Computed values

According to r²SCAN, an indium dopant on a tin site (In(Sn)) (4-fold site) in Sr2Zn4GaSn3 (P-4m2) (1 in every 12 substituted) has a cell length a of 4.498 Å, a cell parameter along the c axis of 11.44 Å, an average bond length at the dopant site (4 nearest neighbors) of 2.696 Å and a change in cell volume per atom of -0.222 %. At the r²SCAN level, an aluminum dopant on a platinum site (Al(Pt)) (next to 6 Se) in a sheet of ordered PtS0.5Se1.5 (1 in every 12 substituted) shows a cell length a of 3.607 Å, a cell length b of 12.68 Å, a thickness excluding van der Waals radii of 2.915 Å, an average bond length at the dopant site (6 nearest neighbors) of 2.561 Å and a per-atom area change ΔA/A0 of -1.467 %. At the r²SCAN+D3(BJ) level, CaCu2Sb2O4Se2 (I4/mmm) shows a cell length a of 3.728 Å and a cell parameter along the c axis of 25.54 Å. According to GGA-PBEsol, an arsenic dopant on a sulfur site (As(S)) in CoRh2S4 (Fd-3m) (12.5% As-doped) has a cell length a of 9.562 Å, an average bond length at the dopant site (4 nearest neighbors) of 2.422 Å and a change in cell volume per atom of 1.475 %. At the r²SCAN level, a bromine dopant on a tellurium site (Br(Te)) (next to 3 In, 2 Pb and 1 Th) in ThIn2PbTe4 (P2/m) (1 in every 16 substituted) shows a cell length a of 7.987 Å, a cell length b of 4.528 Å, a cell parameter along the c axis of 8.408 Å, an average bond length at the dopant site (6 nearest neighbors) of 3.475 Å and a change in cell volume per atom of -0.156 %. According to r²SCAN, CaHfIr (P4/nmm) has a cell length a of 4.506 Å, a cell parameter along the c axis of 7.214 Å, a calculated density of 9.315 g/cm^3, a nearest-neighbor distance averaged over all atoms of 2.824 Å and a closest atom–atom distance of 2.650 Å. According to r²SCAN, NbW2AlN4 (Pm) has a cell length a of 5.376 Å, a cell length b of 3.126 Å and a cell parameter along the c axis of 5.786 Å. According to r²SCAN, Ru substituting for Fe (next to 3 Fe and 5 Si) in Fe11Si5 (Pm-3m) (1 in 22) (remark: doubtful) has a cell length a of 5.619 Å, an average bond length at the dopant site (8 nearest neighbors) of 2.478 Å and a change in cell volume per atom of 4.545 %. According to r²SCAN, Co substituting for Fe (next to 4 Fe and 8 Pd) in Fe3Pd4Ni (C2/m) (1 in 12) has a cell length a of 5.406 Å, a cell length b of 5.407 Å, a cell parameter along the c axis of 7.852 Å, an average bond length at the dopant site (12 nearest neighbors) of 2.670 Å and a change in cell volume per atom of -0.215 %. At the HSE level, LaGaN2 (P3121) shows a cell length a of 5.663 Å, a cell parameter along the c axis of 6.520 Å, a calculated density of 6.511 g/cm^3, a nearest-neighbor distance averaged over all atoms of 2.047 Å and a mean interatomic distance between lanthanum and its 4 nearest neighbouring atoms of 2.493 Å. At the r²SCAN level, a silicon dopant on a gallium site (Si(Ga)) (8-fold site) in Sr2Pt4PdGa3 (P-4m2) (1 in every 12 substituted) shows a cell length a of 4.214 Å, a cell parameter along the c axis of 10.97 Å, an average bond length at the dopant site (8 nearest neighbors) of 2.846 Å and a change in cell volume per atom of -0.164 %. At the GGA-PBEsol level, a cesium dopant on a potassium site (Cs(K)) in KAg2AlF6 (R-3) (1 in every 4 substituted) shows a cell length a of 6.002 Å, a cell parameter along the c axis of 14.20 Å, an average bond length at the dopant site (6 nearest neighbors) of 2.822 Å and a change in cell volume per atom of 2.681 %. According to r²SCAN, a tin dopant on an indium site (Sn(In)) (site 1 of 4) in ordered MgIn4.5Ga0.5 (P4/mmm) (11.1% Sn-doped) has a cell length a of 4.575 Å, a cell parameter along the c axis of 13.98 Å, an average bond length at the dopant site (12 nearest neighbors) of 3.270 Å and a change in cell volume per atom of 0.629 %. According to r²SCAN, a bismuth dopant on a germanium site (Bi(Ge)) (site 1 of 2) in YGe2NbO8 (I-4m2) (1 in every 6 substituted) has a cell length a of 6.815 Å, a cell parameter along the c axis of 6.425 Å, an average bond length at the dopant site (4 nearest neighbors) of 2.042 Å and a change in cell volume per atom of 4.210 %. At the r²SCAN level, an iron dopant on an aluminum site (Fe(Al)) in rock salt AlN (1 in every 16 substituted) shows a cell length a of 4.050 Å, an average bond length at the dopant site (6 nearest neighbors) of 2.077 Å and a change in cell volume per atom of 1.239 %. At the r²SCAN+D3(BJ) level, Sb4SSeTe4 (Cm) shows a cell length a of 20.11 Å, a cell length b of 4.175 Å, a cell parameter along the c axis of 7.233 Å, a calculated density of 6.109 g/cm^3, a nearest-neighbor distance averaged over all atoms of 2.876 Å and an angle β between the conventional lattice vectors a and c of 97.05 °.